Q: What does ωB97M-V//ωB97X-D3(BJ) give for the gas-phase ligand-exchange reaction Ga(CH₃)₃ + Al(C₂H₅)₃ → Ga(C₂H₅)(CH₃)₂ + Al(C₂H₅)₂(CH₃) (remark: not checked against measurements)?
A: The heat of reaction ΔH at 298 K is -3.6 kJ/mol, the ΔG of reaction at 100 °C and 1 bar is -12.1 kJ/mol, the ΔG of reaction at 200 °C and 1 bar is -14.6 kJ/mol, the ΔG of reaction at 300 °C and 1 bar is -17.0 kJ/mol and the ΔG of reaction at 400 °C and 1 bar is -19.5 kJ/mol.

Q: What does HSE06-D3(BJ)//r²SCAN+rVV10 give for the reaction Si2H6(g) → SiH3* + SiH3* (dissociative adsorption) at the two atoms of one dimer (bare Si and bare Si) on H-passivated Si(001)-2×1, except at the reaction site, with a single subsurface As atom just below that site (cell cross-section 2.36 nm² parallel to the surface) (remark: r2SCAN+rVV10 missed its lab check on barriers; a lower path may exist)?
A: The E_a (relative to the adsorbed state) is 1.47 eV, the transition-state energy relative to the separated reactants is 0.83 eV, the backward reaction barrier is 2.69 eV and the overall activation energy, largest rise from any state to a later one is 1.47 eV.

Task: estimate the HSE06 result for wurtzite-type GaN with iron substituted on 8.33% of the cation sites (fully relaxed, single Ga₄₄Fe₄N₄₈ SQS) (remark: not checked against measurements).
Answer: lattice constant a 3.190 Å and c-axis length 5.180 Å

Q: What does RPBE on r²SCAN+rVV10 geometries give for one Pd atom on ideal, vacancy-free freestanding monolayer graphene (remark: not checked against measurements)?
A: The through-sheet diffusion barrier from where the atom lands is 9.72 eV.

Q: What does a collision-limit estimate on r²SCAN-D4//PBE0-D3(BJ) give for the gas-phase reaction CdH2 → CdH + H (remark: not checked against measurements)?
A: The log10 of an upper bound on the high-pressure rate constant in s⁻¹ at 200 °C is -15.4, the log10 of an upper bound on the high-pressure rate constant in s⁻¹ at 300 °C is -9.8 and the log10 of an upper bound on the high-pressure rate constant in s⁻¹ at 400 °C is -5.9.

Q: What does r²SCAN+rVV10 give for amorphous HfO₂ bearing 6.7 OH per nm², with adsorbed HF (non-dissociative adsorption, θ = 0.84 nm⁻²) (remark: partly dissociated, with a bond stretched by over 18%; one small patch, and a learned potential made the glass; at best metastable, as a reacted form is lower in r2SCAN+rVV10)?
A: The surface deformation energy is 0.43 eV, the ΔE_def of the adsorbate is 0.56 eV, the interaction energy of the deformed adsorbate and surface is -1.96 eV, the non-local van der Waals contribution to the adsorption energy is -0.06 eV, the zero-point vibrational energy difference upon adsorption is 0.04 eV and the highest harmonic ν̃ of the adsorbate is 1544 cm⁻¹.

Task: estimate the HSE06 result for a Cr substitutional on Ti in anatase titanium dioxide (#141) (minimum-energy configuration at every charge state) (remark: an unsure charge correction; the supercell may bias an open shell's anisotropy; not checked against measurements).
Answer: CTL (0/-1) referenced to the valence band edge, cell volume changed hydrostatically by +1.5% 1.814 eV, ε(0/-1) − E_VBM at +2% biaxial (001) strain 1.701 eV and (0/-1) charge transition level above the VBM at +1% strain under uniaxial stress along [100], most favorable defect orientation 1.851 eV

Task: estimate the transition-state theory on r²SCAN+rVV10 result for the etch step (*C)3SiF + HF(g) → (*C)2SiF2 + *CH (HF breaking the Si-C back bond) on F-terminated 4H-SiC(0001) (one F per surface Si atom) (computational cell spanning 0.98 nm² in the surface plane) (remark: this method missed its lab check on barriers; on the hexagonally stacked one of this polytype's two terraces).
Answer: log10 of the forward rate per vacant site (s⁻¹) from the gas at a reactant partial pressure of 1 Torr and 25 °C -38.0, log10 of the forward rate per vacant site (s⁻¹) from the gas at a reactant partial pressure of 1 Torr and 250 °C -20.8, log10 of the forward rate per vacant site (s⁻¹) from the gas at a reactant partial pressure of 1 Torr and 600 °C -11.5 and log₁₀ of the surface reaction rate constant k (s⁻¹) from the adsorbed state at 25 °C -31.4